Calculations on B1 Na1 O4 Si1 (P6_3) with r2SCAN yield an elastic stiffness C11 of 207 GPa, an elastic stiffness C12 of 55.0 GPa, an elastic stiffness C13 of 33.7 GPa, an elastic stiffness C33 of 182 GPa and an elastic stiffness C44 of 70.3 GPa.

Calculations on WOBr4 (tungsten(VI) oxytetrabromide) (I4) with r2SCAN+rVV10 and r2SCAN yield an elastic stiffness C16 of 2.0 GPa.

Calculations on LaY3Sc4O12 (Pm) with r2SCAN yield an elastic stiffness C11 of 298 GPa, an elastic stiffness C12 of 114 GPa, an elastic stiffness C13 of 128 GPa, an elastic stiffness C22 of 247 GPa, an elastic stiffness C23 of 120 GPa and an elastic stiffness C33 of 324 GPa.

With r2SCAN, we obtain for Hf3 O8 Si1 (P-43m) an elastic stiffness C11 of 413 GPa, an elastic stiffness C12 of 174 GPa and an elastic stiffness C44 of 87.8 GPa.

With r2SCAN, we obtain for NaH2PO4·H2O (Pna2_1) an elastic stiffness C44 of 18.0 GPa, an elastic stiffness C55 of 15.5 GPa and an elastic stiffness C66 of 15.2 GPa.

Calculations on Se2 Te1 (C2) with r2SCAN+rVV10 and r2SCAN yield an elastic stiffness C44 of 28.9 GPa, an elastic stiffness C55 of 25.3 GPa, an elastic stiffness C66 of 10.8 GPa, an elastic stiffness C15 of 6.8 GPa, an elastic stiffness C25 of -8.4 GPa and an elastic stiffness C35 of 2.8 GPa.

With r2SCAN, we obtain for Bi1 Mg1 O3 (R3) an elastic stiffness C11 of 218 GPa, an elastic stiffness C12 of 104 GPa, an elastic stiffness C13 of 71.5 GPa, an elastic stiffness C33 of 187 GPa, an elastic stiffness C44 of 59.5 GPa and an elastic stiffness C14 of 5.2 GPa.

With r2SCAN and HSE06, we obtain for AgZn3(CO3)4 (C2) an elastic stiffness C44 of 33.9 GPa, an elastic stiffness C55 of 56.0 GPa, an elastic stiffness C66 of 49.9 GPa, an elastic stiffness C15 of -24.5 GPa, an elastic stiffness C25 of -21.9 GPa and an elastic stiffness C35 of -30.0 GPa.

With r2SCAN+rVV10 and r2SCAN, we obtain for Mg2 Se4 Si1 (I-42m) an elastic stiffness C11 of 51.4 GPa, an elastic stiffness C12 of 20.4 GPa, an elastic stiffness C13 of 30.1 GPa, an elastic stiffness C33 of 38.0 GPa, an elastic stiffness C44 of 21.9 GPa and an elastic stiffness C66 of 13.3 GPa.

Calculations on Ba3 P4 (Fdd2) with r2SCAN+rVV10 and r2SCAN yield an elastic stiffness C11 of 65.7 GPa, an elastic stiffness C12 of 27.3 GPa, an elastic stiffness C13 of 22.2 GPa, an elastic stiffness C22 of 55.7 GPa, an elastic stiffness C23 of 29.9 GPa and an elastic stiffness C33 of 80.7 GPa.

With r2SCAN+rVV10 and r2SCAN, we obtain for Au1 Te2 Y1 (Ima2) an elastic stiffness C11 of 111 GPa, an elastic stiffness C12 of 45.1 GPa, an elastic stiffness C13 of 26.5 GPa, an elastic stiffness C22 of 107 GPa, an elastic stiffness C23 of 28.3 GPa and an elastic stiffness C33 of 64.0 GPa.

With r2SCAN, we obtain for Al2Se3 (aluminium selenide) (Cc) an elastic stiffness C11 of 53.2 GPa, an elastic stiffness C12 of 17.4 GPa, an elastic stiffness C13 of 15.2 GPa, an elastic stiffness C22 of 56.9 GPa, an elastic stiffness C23 of 18.6 GPa and an elastic stiffness C33 of 93.1 GPa.

With r2SCAN+U and HSE06, we obtain for O12 V5 (C2) an elastic stiffness C46 of 3.3 GPa.

With r2SCAN+rVV10 and r2SCAN, we obtain for Cu6 Nb1 Ta1 Te8 (P-4m2) an elastic stiffness C11 of 71.8 GPa, an elastic stiffness C12 of 21.0 GPa, an elastic stiffness C13 of 22.0 GPa, an elastic stiffness C33 of 71.0 GPa, an elastic stiffness C44 of 25.4 GPa and an elastic stiffness C66 of 24.5 GPa.

With r2SCAN, we obtain for enargite-type copper selenophosphate an elastic stiffness C11 of 111 GPa, an elastic stiffness C12 of 55.4 GPa, an elastic stiffness C13 of 40.5 GPa, an elastic stiffness C22 of 114 GPa, an elastic stiffness C23 of 43.1 GPa and an elastic stiffness C33 of 146 GPa.

Calculations on Ca2Nb2O7 (calcium pyroniobate) (P2_1) with r2SCAN yield an elastic stiffness C11 of 299 GPa, an elastic stiffness C12 of 86.4 GPa, an elastic stiffness C13 of 66.3 GPa, an elastic stiffness C22 of 219 GPa, an elastic stiffness C23 of 72.2 GPa and an elastic stiffness C33 of 177 GPa.

With r2SCAN+rVV10 and r2SCAN, we obtain for SnI2O6F2 (P21) an elastic stiffness C44 of 15.5 GPa, an elastic stiffness C55 of 44.7 GPa, an elastic stiffness C66 of 13.0 GPa, an elastic stiffness C15 of -0.1 GPa, an elastic stiffness C25 of -3.9 GPa and an elastic stiffness C35 of 20.8 GPa.

With r2SCAN+U and HSE06, we obtain for Ba3MgMo2O9 (C2) an elastic stiffness C44 of 76.0 GPa, an elastic stiffness C55 of 73.1 GPa, an elastic stiffness C66 of 79.9 GPa, an elastic stiffness C15 of 12.0 GPa, an elastic stiffness C25 of -7.3 GPa and an elastic stiffness C35 of 5.1 GPa.

With r2SCAN+rVV10 and r2SCAN, we obtain for Al1 Ga1 Te3 (Cc) an elastic stiffness C11 of 61.8 GPa, an elastic stiffness C12 of 18.5 GPa, an elastic stiffness C13 of 13.3 GPa, an elastic stiffness C22 of 52.9 GPa, an elastic stiffness C23 of 12.2 GPa and an elastic stiffness C33 of 76.0 GPa.

Calculations on Ba1 Nb1 O6 V1 (P3) with r2SCAN yield an elastic stiffness C11 of 189 GPa, an elastic stiffness C12 of 91.4 GPa, an elastic stiffness C13 of 48.5 GPa, an elastic stiffness C33 of 97.3 GPa, an elastic stiffness C44 of 32.8 GPa and an elastic stiffness C14 of -5.8 GPa.

With r2SCAN+rVV10 and r2SCAN, we obtain for CdInSbTe (R3m) an elastic stiffness C11 of 72.5 GPa, an elastic stiffness C12 of 31.7 GPa, an elastic stiffness C13 of 27.7 GPa, an elastic stiffness C33 of 78.0 GPa, an elastic stiffness C44 of 15.3 GPa and an elastic stiffness C14 of -6.1 GPa.

Calculations on Na2HPO3·5H2O (Pmn21) with r2SCAN+rVV10 and r2SCAN yield an elastic stiffness C44 of 17.9 GPa, an elastic stiffness C55 of 7.9 GPa and an elastic stiffness C66 of 9.1 GPa.

With r2SCAN+U and HSE06, we obtain for VOF (vanadium(III) oxyfluoride) (P2_1) an elastic stiffness C11 of 204 GPa, an elastic stiffness C12 of 145 GPa, an elastic stiffness C13 of 127 GPa, an elastic stiffness C22 of 209 GPa, an elastic stiffness C23 of 129 GPa and an elastic stiffness C33 of 330 GPa.

With r2SCAN, we obtain for 10H-silicon carbide (P3m1) an elastic stiffness C11 of 525 GPa, an elastic stiffness C12 of 110 GPa, an elastic stiffness C13 of 51.6 GPa, an elastic stiffness C33 of 576 GPa, an elastic stiffness C44 of 173 GPa and an elastic stiffness C14 of -0.1 GPa.